Simulation summary

Compound  Symmetry  Theory  Result
Li4CrSnO6  C2  r2SCAN+U  valence-band hole effective mass at an angle of 6° to the reciprocal axis a* 1.9 m_0; hole mass 6° off the c-axis 3.4 m_0; mh* (∥ b) 16 m_0
ScTiSi  P-62m, hexagonal  DFT (r2SCAN)  reflectance at a wavelength of 450 nm 50 %; reflectance at a wavelength of 550 nm 47 %; reflectance at a wavelength of 633 nm 47 %; reflectance at a wavelength of 650 nm 49 %
NbRh2Al3  P4/mmm  DFT (r2SCAN)  formation enthalpy -0.89 eV per atom
Ba6Zn6HfS14  I4/mcm, tetragonal  DFT (r2SCAN)  formation enthalpy -1.74 eV per atom
PdAg  Fd-3m  DFT (r2SCAN)  elastic stiffness constant C11 179 GPa; elastic stiffness constant C12 125 GPa; elastic stiffness constant C44 67.7 GPa
Fe2GaSi  P4/mmm, tetragonal  DFT (r2SCAN)  Im ε_inter at ħω = 3 eV 15; Im ε_inter at ħω = 5 eV 7.5
Tl3U3NpS8  R-3m  r2SCAN+rVV10  nearest-neighbour bond length d(U–S) 2.77 Å; nearest-neighbour bond length d(Np–S) 2.79 Å; nearest-neighbour bond length d(Tl–S) 3.22 Å
CsNa2Pu2Br7  I4/mmm, tetragonal  hybrid DFT (HSE06)  calculated minimum direct band gap 1.01 eV
C13H14F2N6O2  P-1, triclinic  r2SCAN+rVV10 shifted to the HSE06 gap  real part of the refractive index at 589 nm with the electric field 57° off the b axis 1.54; refractive index at 589 nm in a direction 36° from the a axis 1.76; refractive index (589 nm, 25° from c) 1.80
Li8Ce7Ge10  Cmmm, orthorhombic  DFT (r2SCAN)  formation enthalpy -0.73 eV per atom
ScZrCS  P63mc  DFT (r2SCAN)  resistivity–mean free path product along the worst axis 127 ×10⁻¹⁶ Ω m²
AuSn4Te5  I4/mmm, tetragonal  r2SCAN+rVV10  volume per atom 29.6 Å^3/atom
RuCuAl  Cmmm  DFT (r2SCAN)  bare Drude plasma energy 4.51 eV; lowest bare plasma energy over all polarisations 3.24 eV; lowest-energy plasmon 19.08 eV; −ε′/ε″ (633 nm) 0.01; solar absorptivity of the opaque material 42 %; light transmittance τv of a 10 nm layer 23 %
RhTe2  C2/m, monoclinic  DFT (r2SCAN)  resistivity–mean free path product along the worst axis 176 ×10⁻¹⁶ Ω m²
La2IrPt3Si4  P-4m2  DFT (r2SCAN)  Fermi-level DOS projected onto La 5d orbitals (per eV per La atom) 0.73; Fermi-level DOS projected onto La 4f orbitals (per eV per La atom) 0.093; Fermi-level DOS projected onto Ir 5d orbitals (per eV per Ir atom) 0.93; Fermi-level DOS projected onto Pt 5d orbitals (per eV per Pt atom) 0.32; Fermi-level DOS projected onto Si 3p orbitals (per eV per Si atom) 0.34
Tc2Br8F  P-1, triclinic  r2SCAN+rVV10  resistivity–mean free path product along the worst axis 263 ×10⁻¹⁶ Ω m²; transport spin polarization 100 %
NiGa2CrO6  C2/c, monoclinic  r2SCAN+U  Ni 3d orbital occupancy per atom 8.2; DOS-weighted average of E − EF over occupied Ni 3d states -2.68 eV; Ga 4s orbital occupancy per atom 0.5; DOS-weighted average of E − EF over occupied Ga 4s states -6.54 eV; Ga 4p orbital occupancy per atom 0.7; DOS-weighted average of E − EF over occupied Ga 4p states -4.47 eV
NiPt6Al  Fmmm, orthorhombic  DFT (r2SCAN)  net magnetization 0.25 μB per atom
(HBr)2(Se2Br2)  P1, triclinic  r2SCAN+rVV10 shifted to the HSE06 gap  refractive index (589 nm, 32° from c) 2.13; refractive index at 589 nm in a direction 49° from the a axis 2.63; real part of the refractive index at 589 nm with the electric field 33° off the b axis 3.39
Sc3RhPt2  Cmmm, orthorhombic  DFT (r2SCAN)  reflectance at a wavelength of 450 nm 24 %; reflectance at a wavelength of 550 nm 49 %; reflectance at a wavelength of 633 nm 63 %; reflectance at a wavelength of 650 nm 63 %
IrSe2  C2/m, monoclinic  DFT (r2SCAN)  reflectance at a wavelength of 450 nm 49 %; reflectance at a wavelength of 550 nm 46 %; reflectance at a wavelength of 633 nm 42 %; reflectance at a wavelength of 650 nm 42 %
WFe4Ru  F-43m  DFT (r2SCAN)  bulk modulus K 211 GPa
CrTe2F  R-3m, rhombohedral  r2SCAN+rVV10  magnitude of the Cr spin magnetic moment with spin-orbit coupling 3.13 Bohr magnetons; net spin moment μS from a spin-orbit calculation 2.98 μB per formula unit
Ti5S8  C2/m  DFT (r2SCAN)  Ti 3d orbital occupancy per atom 2.7; DOS-weighted average of E − EF over occupied Ti 3d states -3.32 eV; S 3p orbital occupancy per atom 4.6; DOS-weighted average of E − EF over occupied S 3p states -4.02 eV
Ca3Au8In  R3m, rhombohedral  DFT (r2SCAN)  bare Drude plasma energy 3.55 eV; lowest bare plasma energy over all polarisations 3.35 eV; lowest-energy plasmon 9.00 eV; −ε′/ε″ (633 nm) 0.94; solar absorptivity of the opaque material 31 %; light transmittance τv of a 10 nm layer 37 %
Ca5AgAu2  I4/mcm  DFT (r2SCAN)  Im ε_inter at ħω = 0.5 eV 74; Im ε_inter at ħω = 0.75 eV 47; Im ε_inter at ħω = 1 eV 36; Im ε_inter at ħω = 1.25 eV 27; Im ε_inter at ħω = 1.5 eV 18; Im ε_inter at ħω = 2 eV 8.1
Cs3KNp2Te6  C2/m, monoclinic  r2SCAN+rVV10  centre of gravity of the occupied Np 5f states with respect to the top of the valence band -0.81 eV; Te 5s orbital occupancy per atom 1.7; centre of gravity of the occupied Te 5s states with respect to the top of the valence band -9.72 eV; Te 5p orbital occupancy per atom 4.7; centre of gravity of the occupied Te 5p states with respect to the top of the valence band -1.14 eV
Ta2Ni2Ir  P4/mbm, tetragonal  DFT (r2SCAN)  bare Drude plasma energy 3.45 eV; lowest bare plasma energy over all polarisations 2.53 eV; lowest-energy plasmon 20.51 eV; solar absorptivity of the opaque material 46 %; light transmittance τv of a 10 nm layer 20 %; hyperbolic spectral bandwidth Δ(ħω) 0.00 eV
Sr3Ni2Zn2As4  P-3m1, trigonal  DFT (r2SCAN)  principal component of the electric field gradient at the nickel site 0.31 ×10²¹ V/m²; Ni quadrupolar asymmetry parameter ηQ 0.00; size of the Ni NMR quadrupolar coupling CQ 1.22 MHz; highest ν_NQR(Ni) 0.611 MHz; principal component of the electric field gradient at the zinc site 1.79 ×10²¹ V/m²; Zn quadrupolar asymmetry parameter ηQ 0.00
LaY2Ga6  P6/mmm, hexagonal  DFT (r2SCAN)  intraband plasma frequency 4.09 eV; root mean square (RMS) electron velocity on the Fermi surface 6.01 ×10⁵ m/s; λ × ρ0 18.5 ×10⁻¹⁶ Ω m²; minimum unscreened plasma frequency 3.87 eV; largest principal plasma frequency 4.19 eV; ρλ product along the best axis 17.8 ×10⁻¹⁶ Ω m²
C14 Laves phase LuRe2  -  DFT (r2SCAN)  real permittivity ε′ at 633 nm -4.3; ε2 at 633 nm 32
SrAl  Pmmn  DFT (r2SCAN)  avg. Bader charge (Sr) 1.16 e; avg. Bader charge (Al) -1.16 e